Calculated properties

At the r²SCAN+rVV10 level, a surface Zr atom (bonded to 6 O, and to O and C of the adsorbate; 1.3 Å below the adsorbate-free surface's top heavy atom) beside intact adsorbed CO2 on hydroxylated (1̄11) face of monoclinic-phase ZrO₂ bearing 4.5 bridging OH groups per square nanometer (adsorbed at a surface density of 0.75 × 10¹⁴ per cm²) (remark: a bond of the surface opens) shows a shortest bond length Zr-O of 2.05 Å, a longest bond length Zr-O of 2.30 Å, a bond length Zr-O (to the adsorbate) of 2.28 Å and a bond length Zr-C (to the adsorbate) of 2.66 Å.